vdW-DF predicts that BaSrMgIn [F4̄3m, cubic] has a calculated energy gap of 0.0 eV.
r²SCAN gives nitrogen-site selenium in dititanium nitride [P3̄m1, trigonal] (1 in 9) an electronic DOS in a window of about ±0.4 eV centered on the Fermi energy of 0.684 states/eV per atom.